Calculated properties

Q: What does HSE06 give for HfMn₂As₂ in I4/mmm (biaxially strained by +1% in the (110) plane) (remark: doubtful: the run may have ended in a false, metastable or unconverged electronic or spin state)?
A: The mean atomic volume is 15 Å3/atom.

Q: What does PBEsol give for ordered SnS₀.₂Se₀.₈ in C2/m (external pressure of 3 GPa)?
A: The mean atomic volume is 25 Å3/atom.

Task: estimate the r²SCAN result for NaCaScF₆ in P3.
Answer: mean atomic volume 11 Å3/atom

Q: What does PBEsol give for Mn₂Fe₄PdNi₅ in Pmm2?
A: The mean atomic volume is 11 Å3/atom.